DFT results

Neutral Va_As in Ca₃VCAs₂ (P-6m2, no. 187) (28-atom cell, from the pure elements) was studied in DFT-r2SCAN (remark: doubtful: it includes the strain energy of another functional's geometry), where its ΔEf equals 0.8 eV. Within DFT (LDA), neutral Cuᵢ in Zr₃Si₃N₈ (R3, no. 146) (28-atom cell, from the pure elements) (remark: doubtful: it includes the strain energy of another functional's geometry) is found to have a ΔEf of 2.8 eV.